DFT results

compound  symmetry  system  functional  remark  result  experiment
HgSe (mercury selenide)  -  (110) film, ~9 Å thick  LAK  -  valence band maximum below the vacuum level 5.49 eV  -
ordered Sc3Ta0.5Nb0.5O7  C2, No. 5  -  r²SCAN  doubtful: the cell and its end members may not have kept one structure  mixing enthalpy with respect to C2221 Sc3TaO7 and C2221 Sc3NbO7 -0.068 meV per atom  -
Hf2ZrSnO8 (hafnium zirconium tin oxide)  Fmm2, No. 42  neutral Zr_Hf center, 24-atom supercell, referenced to the pure elements  MACE-MPA-0 (machine-learned potential)  -  defect formation energy 0.54 eV  -
intermetallic WCu(100) slab  P4/nmm, No. 129  thickness t = 6.4 Å  GGA-PBEsol  -  average nearest-neighbor distance 2.458 Å; geometric slab thickness excluding atomic radii 4.628 Å; shortest interatomic contact 2.435 Å  -
InGaAlP3  Cm  (010) surface, 6.0 Å film  HSE06@PBE  -  electron affinity χ 4.57 eV  -
WSeS  C2/m  sheet, 3 layers  PBE0@PBE  -  electron affinity χ 3.30 eV  -
HfZrGe2O8  I-4  neutral Zr-on-Ge antisite (site 1 of 2), 24-atom cell, from the pure elements  GGA-PBEsol  -  defect formation energy -4.61 eV  -
TlI (thallium iodide)  Cmcm, No. 63  sheet, 2L  rev-vdW-DF2  -  electron affinity χ 2.99 eV  TlI (Cmcm): electron affinity 3 eV (p-type)
NaTl-type LiCd(111) slab  -  thickness t = 11.5 Å  GGA-PBEsol  -  near-Fermi-level density of states (DOS, window half-width ≈ 0.2 eV) 0.455 states/eV per atom  -
YScTa2O8 (yttrium scandium tantalum oxide)  P2, No. 3  -  LDA  -  average distance from Y to its 8 nearest neighbors 2.361 Å; average distance from Sc to its 8 nearest neighbors 2.312 Å  -
ordered Cs0.5Rb0.5BC7  Cm, No. 8  neutral V_B center, 36-atom supercell  GGA-PBEsol  -  mean radial shift ⟨Δr⟩ of the defect's first neighbours (negative if inward) -0.057 Å; largest displacement magnitude among host-lattice atoms 0.255 Å  -
Pb2LaNbS3O3  Pmm2, No. 25  -  MACE-MPA-0 (machine-learned potential)  -  Γ-point frequency of the computational cell's topmost phonon branch 865.9 cm⁻¹  -
Zr3Ge3N8  C2, No. 5  neutral V_Ge center (site 2 of 2), 28-atom supercell  GGA-PBE  -  mean radial shift ⟨Δr⟩ of the defect's first neighbours (negative if inward) 0.234 Å; largest displacement magnitude among host-lattice atoms 1.089 Å  -
Bi5SbTe9  Cm, No. 8  -  LDA  doubtful: the gap is so narrow that the bands may be crossed or inverted  computed minimum vertical band gap 0.112 eV  -
RbFe2As2  I4/mmm  -  GGA-PBEsol  -  magnetic moment per atom 0.32 Bohr magnetons per atom  -
HfTi3N4  Cmmm  -  GFN1-xTB (tight binding)  -  cell volume per atom 9.4 Å3/atom  -
2H-MoSe2  P6_3/mmc, No. 194  neutral V_Mo center, Mo-rich limit, 24-atom supercell  r²SCAN+rVV10  -  defect formation energy 5.62 eV  -
Nb2CN  P3m1, No. 156  -  GGA-PBEsol  -  cell volume per atom 13.3 Å3/atom  -
Pb2Si2GeC3  Fmm2, No. 42  -  GGA-PBE  -  near-Fermi-level density of states (DOS, window half-width ≈ 0.4 eV) 0.294 states/eV per atom  -
TiCoNiSi6 (titanium cobalt nickel silicide)  I4mm, No. 107  (100) surface, thickness t = 5.4 Å  r²SCAN  doubtful: it includes the strain energy of another functional's geometry  surface energy γ 1.62 J/m2  -
TaWC (tantalum tungsten carbide)  P3m1, No. 156  -  r²SCAN+rVV10  -  enthalpy of formation -0.40 eV per atom  -
Cu(110) slab  -  thickness t = 6.3 Å  PBEsol+D3(BJ)  doubtful: it includes the strain energy of another functional's geometry  surface energy γ 2.82 J/m2  Cu (Fm-3m): mean surface energy 1.7 J/m² (approximate, solid-vapour)
In2ScSbSe3Te3  Imm2  -  GGA-PBE  -  near-Fermi-level density of states (DOS, window half-width ≈ 0.4 eV) 0.426 states/eV per atom  -
LaIr2As2 (lanthanum iridium arsenide)  Cmme, No. 67  Sb_As center (5-fold site), 1 in every 12 substituted  GGA-PBE  -  near-Fermi-level density of states (DOS, window half-width ≈ 0.4 eV) 0.547 states/eV per atom  -
SrFe2As2 (strontium iron arsenide)  I4/mmm, No. 139  (100) surface, thickness t = 7.9 Å  SevenNet-0 (machine-learned potential)  -  surface energy γ 0.96 J/m2  -
AlH3  R-3c  (11-20) surface, 4.4 Å film  HSE  -  valence band maximum below the vacuum level 7.13 eV  -
Ti2CN  C2/m, No. 12  O_N center, O doping level: 25%  r²SCAN+D3(BJ)-ATM  -  near-Fermi-level density of states (DOS, window half-width ≈ 0.4 eV) 0.350 states/eV per atom  -
TiSn2S6 (titanium tin sulfide)  P-3m1, No. 164  -  r²SCAN+D3(BJ)  -  cell parameter a 3.584 Å; c-axis length 17.60 Å  -
MoP  -  (11-20) film, about 10 Å thick, with N for the outermost P  GGA-PBE  -  near-Fermi-level density of states (DOS, window half-width ≈ 0.2 eV) 0.744 states/eV per atom  -
GaAlS3  C2/m  -  GGA-PBEsol  doubtful  electron band mass 0.47 mₑ  -
intermetallic BaIn4(100) slab  I4/mmm, No. 139  thickness t = 7.4 Å  GGA-PBEsol  -  work function 3.85 eV  -
Hg2SO4  P2/c, No. 13  -  GGA-PBEsol  -  directional harmonic mean hole mass ⟨1/m_h*⟩⁻¹ 0.495 mₑ  -